First-principles data

Crystal; Case; Method; Remark; log10 of the rate constant of the forward reaction in s⁻¹ at 200 °C; log10 of the rate constant of the forward reaction in s⁻¹ at 300 °C; log10 of the rate constant of the forward reaction in s⁻¹ at 400 °C
the reaction ring-C6* → chain-C6* on Si-terminated tetragonal MoSi2(112); chain-C6: a chain of bare carbon atoms, ring-C6: a ring of bare carbon atoms; harmonic transition-state theory on rev-vdW-DF2; "this method missed its lab check on barriers; a pose that displaces a surface atom is lower; the surface itself rearranges"; 3.3; 5.1; 6.3